Calculations on trigonal PdAg2Br6 (space group P-31m, No. 162) with DFT-PBEsol yield an elastic stiffness constant C44 of 10.28 GPa, a Poisson's ratio (Voigt–Reuss–Hill average) of 0.406, a speed of sound (longitudinal, polycrystalline) of 3.377 km/s, a S-wave velocity of the polycrystalline material of 1.344 km/s and a θD from elastic constants of 155.8 K. Calculations on cubic RuPdZn2 (space group Fm-3m, No. 225) with HISS yield an elastic stiffness constant C44 of 111.2 GPa, a Poisson's ratio (Voigt–Reuss–Hill average) of 0.297, a speed of sound (longitudinal, polycrystalline) of 5.339 km/s, a S-wave velocity of the polycrystalline material of 2.871 km/s and a θD from elastic constants of 400.3 K. With DFT-PBEsol, we obtain for tetragonal Y2ScInN4 (space group P4/mmm, No. 123) an elastic stiffness constant C44 of 123.9 GPa, a Poisson's ratio (Voigt–Reuss–Hill average) of 0.220, a speed of sound (longitudinal, polycrystalline) of 7.395 km/s, a S-wave velocity of the polycrystalline material of 4.431 km/s and a θD from elastic constants of 617.4 K. Calculations on tetragonal SrPtMg2Si (space group I4mm, No. 107) with PET-OMAD-S (machine-learned potential) yield an elastic stiffness constant C44 of 27.38 GPa, a Poisson's ratio (Voigt–Reuss–Hill average) of 0.302, a speed of sound (longitudinal, polycrystalline) of 4.239 km/s, a S-wave velocity of the polycrystalline material of 2.256 km/s and a θD from elastic constants of 268.9 K. With PET-OMat-S+D3(BJ) (machine-learned potential), we obtain for tetragonal Al2PAs (space group I-42d, No. 122) an elastic stiffness constant C44 of 56.53 GPa, a Poisson's ratio (Voigt–Reuss–Hill average) of 0.275, a Vickers hardness (empirical model) of 6.477 GPa, a speed of sound (longitudinal, polycrystalline) of 6.684 km/s, a S-wave velocity of the polycrystalline material of 3.723 km/s and a θD from elastic constants of 444.3 K. Calculations on cubic HgRh2O4 (space group Fd-3m, No. 227) with DFT-PBEsol yield an elastic stiffness constant C44 of 43.35 GPa, a Poisson's ratio (Voigt–Reuss–Hill average) of 0.403, a speed of sound (longitudinal, polycrystalline) of 4.970 km/s, a S-wave velocity of the polycrystalline material of 2.000 km/s and a θD from elastic constants of 292.1 K. Calculations on Mg3BN3 (space group P4/mmm) with MACE-MPA-0 (machine-learned potential) yield an elastic stiffness constant C44 of 33.59 GPa, a Poisson's ratio (Voigt–Reuss–Hill average) of 0.269, a speed of sound (longitudinal, polycrystalline) of 7.612 km/s, a S-wave velocity of the polycrystalline material of 4.282 km/s and a θD from elastic constants of 639.7 K. With PET-OMat-S (machine-learned potential), we obtain for trigonal SrBaCu2As2 (space group P-3m1, No. 164) an elastic stiffness constant C44 of 32.22 GPa, a Poisson's ratio (Voigt–Reuss–Hill average) of 0.219, a speed of sound (longitudinal, polycrystalline) of 4.248 km/s, a S-wave velocity of the polycrystalline material of 2.547 km/s and a θD from elastic constants of 290.1 K. With Stillinger-Weber (force field), we obtain for Zn8SeTe7 (space group P-4m2) an elastic stiffness constant C44 of 25.41 GPa, a Poisson's ratio (Voigt–Reuss–Hill average) of 0.326, a speed of sound (longitudinal, polycrystalline) of 3.957 km/s, a S-wave velocity of the polycrystalline material of 2.012 km/s and a θD from elastic constants of 222.1 K. Calculations on tetragonal Ag2CdSiTe4 (space group I-42m, No. 121) with PET-MAD-S 1.6+D3(BJ) (machine-learned potential) yield an elastic stiffness constant C44 of 21.16 GPa, a Poisson's ratio (Voigt–Reuss–Hill average) of 0.365, a speed of sound (longitudinal, polycrystalline) of 3.372 km/s, a S-wave velocity of the polycrystalline material of 1.555 km/s and a θD from elastic constants of 166.0 K. Calculations on rhombohedral Sr2PdSe (space group R-3m, No. 166) with PET-OMat-S (machine-learned potential) yield an elastic stiffness constant C44 of 25.53 GPa, a Poisson's ratio (Voigt–Reuss–Hill average) of 0.260, a speed of sound (longitudinal, polycrystalline) of 3.556 km/s, a S-wave velocity of the polycrystalline material of 2.026 km/s and a θD from elastic constants of 213.2 K. With PET-OMat-S (machine-learned potential), we obtain for hexagonal BaPdP (space group P-6m2, No. 187) an elastic stiffness constant C44 of 22.67 GPa, a Poisson's ratio (Voigt–Reuss–Hill average) of 0.337, a speed of sound (longitudinal, polycrystalline) of 3.921 km/s, a S-wave velocity of the polycrystalline material of 1.946 km/s and a θD from elastic constants of 222.7 K. Calculations on tetragonal Rb5AuI4 (space group I4/mmm, No. 139) with PET-MAD-S 1.6+D3(BJ) (machine-learned potential) yield an elastic stiffness constant C44 of 2.91 GPa, a Poisson's ratio (Voigt–Reuss–Hill average) of 0.268, a speed of sound (longitudinal, polycrystalline) of 2.210 km/s, a S-wave velocity of the polycrystalline material of 1.244 km/s and a θD from elastic constants of 113.9 K. Calculations on LiMgIrSn (space group F-43m) with DFT-PBEsol yield an elastic stiffness constant C44 of 81.56 GPa, an intraband plasma frequency ωp (isotropic average) of 6.533 eV, a ρ0λ averaged over transport directions of 9.504 10⁻¹⁶ Ω m², a Poisson's ratio (Voigt–Reuss–Hill average) of 0.304, a speed of sound (longitudinal, polycrystalline) of 4.470 km/s and a S-wave velocity of the polycrystalline material of 2.372 km/s. Calculations on tetragonal OsPt4 (space group I4/m, No. 87) with SevenNet-l3i5 (machine-learned potential) yield an elastic stiffness constant C44 of 99.10 GPa, a Poisson's ratio (Voigt–Reuss–Hill average) of 0.381, a speed of sound (longitudinal, polycrystalline) of 4.369 km/s, a S-wave velocity of the polycrystalline material of 1.918 km/s and a θD from elastic constants of 259.6 K. With MACE-MPA-0 (machine-learned potential), we obtain for tetragonal YLuHgO2 (space group I4mm, No. 107) (remark: doubtful: it relaxed to a cell whose proportions differ from the given one's by over 8%) an elastic stiffness constant C44 of 14.34 GPa, a Poisson's ratio (Voigt–Reuss–Hill average) of 0.301, a speed of sound (longitudinal, polycrystalline) of 3.441 km/s, a S-wave velocity of the polycrystalline material of 1.837 km/s and a θD from elastic constants of 227.7 K. Calculations on Ga2GeTe (space group I-42d) with PET-MAD-S 1.6 (machine-learned potential) yield an elastic stiffness constant C44 of 39.06 GPa, a Poisson's ratio (Voigt–Reuss–Hill average) of 0.271, a speed of sound (longitudinal, polycrystalline) of 4.191 km/s, a S-wave velocity of the polycrystalline material of 2.349 km/s and a θD from elastic constants of 261.4 K. Calculations on Cd4Zn2STe5 (space group P3m1) with Stillinger-Weber (force field) yield an elastic stiffness constant C44 of 19.59 GPa, a Poisson's ratio (Voigt–Reuss–Hill average) of 0.309, a speed of sound (longitudinal, polycrystalline) of 3.687 km/s, a S-wave velocity of the polycrystalline material of 1.938 km/s and a θD from elastic constants of 207.2 K. With GFN1-xTB (tight binding), we obtain for cubic GeSi7C8 (space group F-43m, No. 216) an elastic stiffness constant C44 of 171.6 GPa, a Poisson's ratio (Voigt–Reuss–Hill average) of 0.226, a Vickers hardness (empirical model) of 20.18 GPa, a speed of sound (longitudinal, polycrystalline) of 10.65 km/s, a S-wave velocity of the polycrystalline material of 6.336 km/s and a θD from elastic constants of 928.4 K. With SevenNet-0 (machine-learned potential), we obtain for Ba3HgN2O (space group P4/mmm) an elastic stiffness constant C44 of 24.54 GPa, a Poisson's ratio (Voigt–Reuss–Hill average) of 0.294, a speed of sound (longitudinal, polycrystalline) of 3.636 km/s, a S-wave velocity of the polycrystalline material of 1.965 km/s and a θD from elastic constants of 224.7 K. Calculations on rhombohedral Ta2W3Ge (space group R-3m, No. 166) with MACE-MPA-0 (machine-learned potential) yield an elastic stiffness constant C44 of 78.01 GPa, a Poisson's ratio (Voigt–Reuss–Hill average) of 0.344, a speed of sound (longitudinal, polycrystalline) of 4.750 km/s, a S-wave velocity of the polycrystalline material of 2.314 km/s and a θD from elastic constants of 302.1 K. Calculations on trigonal Ti4CSb2P (space group P-3m1, No. 164) with PET-OMat-S (machine-learned potential) yield an elastic stiffness constant C44 of 100.8 GPa and a Poisson's ratio (Voigt–Reuss–Hill average) of 0.280. Calculations on tetragonal TiCoAg (space group I4mm, No. 107) with HSE12s yield an elastic stiffness constant C44 of 90.14 GPa and a Poisson's ratio (Voigt–Reuss–Hill average) of 0.277. Calculations on tetragonal Zr2NbAu (space group P4/mmm, No. 123) with MACE-MPA-0 (machine-learned potential) yield an elastic stiffness constant C44 of 38.81 GPa, a Poisson's ratio (Voigt–Reuss–Hill average) of 0.362, a speed of sound (longitudinal, polycrystalline) of 4.048 km/s, a S-wave velocity of the polycrystalline material of 1.883 km/s and a θD from elastic constants of 231.4 K. With PET-OMat-S (machine-learned potential), we obtain for rhombohedral Be2Hg5Te7 (space group R3m, No. 160) an elastic stiffness constant C44 of 14.77 GPa, a Poisson's ratio (Voigt–Reuss–Hill average) of 0.318, a speed of sound (longitudinal, polycrystalline) of 2.849 km/s, a S-wave velocity of the polycrystalline material of 1.472 km/s and a θD from elastic constants of 153.3 K. With PET-OMAD-S (machine-learned potential), we obtain for RbCdAlBr6 (space group P312) an elastic stiffness constant C44 of 6.40 GPa, a Poisson's ratio (Voigt–Reuss–Hill average) of 0.305, a speed of sound (longitudinal, polycrystalline) of 2.563 km/s, a S-wave velocity of the polycrystalline material of 1.358 km/s and a θD from elastic constants of 139.5 K. With MACE-MPA-0 (machine-learned potential), we obtain for Ba3BeN2O (space group P4/mmm) an elastic stiffness constant C44 of 12.04 GPa and a Poisson's ratio (Voigt–Reuss–Hill average) of 0.345. Calculations on LaIrGaN (space group P4/nmm) with PET-OMAD-S (machine-learned potential) yield an elastic stiffness constant C44 of 35.02 GPa, a Poisson's ratio (Voigt–Reuss–Hill average) of 0.342, a speed of sound (longitudinal, polycrystalline) of 4.373 km/s, a S-wave velocity of the polycrystalline material of 2.142 km/s and a θD from elastic constants of 277.4 K. With PET-OMAD-S (machine-learned potential), we obtain for tetragonal Ga2AlP2N (space group I-4m2, No. 119) an elastic stiffness constant C44 of 66.02 GPa, a Poisson's ratio (Voigt–Reuss–Hill average) of 0.288, a Vickers hardness (empirical model) of 7.672 GPa, a speed of sound (longitudinal, polycrystalline) of 6.560 km/s, a S-wave velocity of the polycrystalline material of 3.581 km/s and a θD from elastic constants of 463.0 K. With SevenNet-l3i5 (machine-learned potential), we obtain for rhombohedral BaSrAuZn (space group R3m, No. 160) an elastic stiffness constant C44 of 0.95 GPa, a Poisson's ratio (Voigt–Reuss–Hill average) of 0.321, a speed of sound (longitudinal, polycrystalline) of 1.938 km/s, a S-wave velocity of the polycrystalline material of 0.995 km/s and a θD from elastic constants of 98.02 K. Calculations on tetragonal MgHg2ZnS4 (space group I-42m, No. 121) with PET-OMAD-S (machine-learned potential) yield an elastic stiffness constant C44 of 28.24 GPa, a Poisson's ratio (Voigt–Reuss–Hill average) of 0.359, a speed of sound (longitudinal, polycrystalline) of 3.951 km/s, a S-wave velocity of the polycrystalline material of 1.853 km/s and a θD from elastic constants of 218.7 K. With MACE-MPA-0 (machine-learned potential), we obtain for trigonal Mg3SSe2 (space group P3m1, No. 156) an elastic stiffness constant C44 of 17.10 GPa, a Poisson's ratio (Voigt–Reuss–Hill average) of 0.340, a speed of sound (longitudinal, polycrystalline) of 5.062 km/s, a S-wave velocity of the polycrystalline material of 2.491 km/s and a θD from elastic constants of 281.7 K.